Computed values

[r²SCAN] La8As4PSe3 (space group #166), Sr_La defect (next to 3 As and 3 Se), substitution level 1/16: a = 8.712 Å, unit cell dimension c = 21.31 Å, average distance from the dopant site to its 6 nearest neighbors = 3.118 Å, change in cell volume per atom = 0.485 %